Simulation summary

Si, Al_Si-O_i pair, charge 0, spin 1/2, about Cs symmetry, nucleus: Si with 4 Si at 2.35 to 2.36 Å, 5.74 Å from the atom with the most spin by DD-PBE0 on HSE06 geometries (remark: this charge is never the stable one; probably depends on the cell's size; sensitive to the k-mesh; the isotropic part lacks core polarization) → isotropic hyperfine constant a(²⁹Si) -7.17 MHz, axial component b of the ²⁹Si hyperfine tensor (A∥ = a + 2b) -1.97 MHz
4H-SiC (P6_3mc), F_C-O_i pair, 4H polytype, charge 0, spin 1/2, on the quasi-cubic site of C, about Cs symmetry, nucleus: Si with 4 C at 1.87 to 1.90 Å, 3.06 Å from the atom with the most spin by hybrid DFT (HSE06) (remark: probably depends on the cell's size; the isotropic part lacks core polarization) → isotropic hyperfine constant a(²⁹Si) -24.3 MHz, axial component b of the ²⁹Si hyperfine tensor (A∥ = a + 2b) -1.90 MHz
beta-Si3N4 (P6_3/m), Ta_i, charge -2, spin 1/2, about C1 symmetry, nucleus: Si with 4 N at 1.73 to 1.76 Å, 3.51 Å from the atom with the most spin by PBEsol on HSE06 geometries (remark: a lower, rearranged state exists; the isotropic part lacks core polarization) → isotropic hyperfine constant a(²⁹Si) -9.43 MHz, axial component b of the ²⁹Si hyperfine tensor (A∥ = a + 2b) -0.27 MHz
zinc-blende SiGe (F-43m), C on Si's site next to a vacancy of Si, an ordered alloy, charge +1, spin 1/2, about Cs symmetry, nucleus: Si with 4 Ge at 2.39 to 2.47 Å, 2.47 Å from the atom with the most spin, mean of 2 alike by PBEsol on HSE06 geometries (remark: sensitive to the k-mesh; the isotropic part lacks core polarization) → isotropic hyperfine constant a(²⁹Si) -12.5 MHz, axial component b of the ²⁹Si hyperfine tensor (A∥ = a + 2b) -2.73 MHz
alpha-quartz SiO2, Y_Si, charge 0, spin 1/2, about C1 symmetry, nucleus: Si with 4 O at 1.60 to 1.61 Å, 3.53 Å from the atom with the most spin by hybrid DFT (HSE06) (remark: the isotropic part lacks core polarization) → isotropic hyperfine constant a(²⁹Si) 1.70 MHz, axial component b of the ²⁹Si hyperfine tensor (A∥ = a + 2b) -0.42 MHz
Si2N2O (Cmc21), B on Si's site next to a vacancy of N, charge -1, spin 1/2, about C1 symmetry, nucleus: Si with 1 O at 1.65 Å, 2 N at 1.74 to 1.77 Å and 1 Si at 2.48 Å, 3.43 Å from the atom with the most spin by hybrid DFT (HSE06) (remark: this charge is never the stable one; the isotropic part lacks core polarization) → isotropic hyperfine constant a(²⁹Si) -474 MHz, axial component b of the ²⁹Si hyperfine tensor (A∥ = a + 2b) -19.7 MHz
HfSiO4 (I4_1/amd), V_Si, charge +1, spin 3/2, about Cs symmetry, nucleus: Si with 4 O at 1.63 Å, 3.69 Å from the atom with the most spin by DD-PBE0 on HSE06 geometries (remark: this charge is never the stable one; a lower, rearranged state exists; the state is in doubt; the ground state is unsure; the isotropic part lacks core polarization) → isotropic hyperfine constant a(²⁹Si) -7.78 MHz, axial component b of the ²⁹Si hyperfine tensor (A∥ = a + 2b) -0.96 MHz
monoclinic HfO2 (P2_1/c), N_O-Si_Hf pair, charge 0, spin 1/2, on the O site with 4 Hf at a mean 2.20 Å, about C1 symmetry, nucleus: Si with 3 O at 1.65 to 1.71 Å and 1 N at 1.77 Å, part of the defect, 1.77 Å from the atom with the most spin by DD-PBE0 on HSE06 geometries (remark: this charge is never the stable one; the isotropic part lacks core polarization) → isotropic hyperfine constant a(²⁹Si) 39.0 MHz, axial component b of the ²⁹Si hyperfine tensor (A∥ = a + 2b) 0.94 MHz
ZrSiO4 (I4_1/amd), V_Si, charge -1, spin 1/2, about C1 symmetry, nucleus: Si with 4 O at 1.62 to 1.63 Å, 2.94 Å from the atom with the most spin by PBEsol on HSE06 geometries (remark: the state is in doubt; the isotropic part lacks core polarization) → isotropic hyperfine constant a(²⁹Si) -0.06 MHz, axial component b of the ²⁹Si hyperfine tensor (A∥ = a + 2b) -0.46 MHz